Computed values

| Compound | Symmetry | Case | Functional | Result |
|---|---|---|---|---|
| Ti4C2SSe | P-6m2, no. 187 | Cl replacing S (Cl(S)), 1 in 4 | HSE03 | density of states within about 0.4 eV of the Fermi energy 0.293 states/eV per atom |
| (010) In3BiSe6 surface | P2_1/m, no. 11 | 6.2 Å film | HSE06 | theoretical min. direct gap 1.348 eV |